orthorhombic Ge2SnSiO8 [Imm2] | DFT (LDA) (remark: doubtful: it includes the strain energy of another functional's geometry) | energy of mixing ΔE_mix (reference states: GeSiO4 and GeSnO4, both in space group I41md) 34.88 meV atom⁻¹